Computed values

Crystal; Space group; Case; Functional; Remark; Smallest-magnitude principal value of the ²⁹Si hyperfine tensor [MHz]; Intermediate-magnitude principal value of the ²⁹Si hyperfine tensor [MHz]; ²⁹Si A-tensor eigenvalue of greatest magnitude [MHz]
4H-SiC; P6₃mc; B-S pair (B_Si–S_C), 4H polytype, charge 0, spin 1/2, on the hexagonal site of C and the hexagonal site of Si, about Cs symmetry, nucleus: Si with 4 C at 1.88 to 1.89 Å, 3.1 Å from the atom with the most spin, mean of 2 alike; HSE06; "the cell is far too small for this state; sensitive to the k-mesh; rough, as it's sensitive to the k-mesh; the isotropic part lacks core polarization"; -23.9; -24.1; -28.3